{"compound": "Ir1 Nb1 S4", "system": "2D slab", "method": "hybrid DFT (HSE06)", "ionization energy [eV]": 5.69}
{"compound": "WMoO6", "space_group": "P21", "system": "+1.5% uniaxial strain along [100]", "method": "DFT (PBEsol)", "remark": "doubtful: the cells may differ in a second way, such as a distortion that only some of them made, so their differences needn't come from the stated change", "average electron effective mass [mₑ]": 0.43}